{"formula": "PtB", "case": "(11-20)-oriented film, approx. thickness 9 Å, Pd instead of the outermost Pt", "xc": "HSE06", "WF [eV]": 4.7}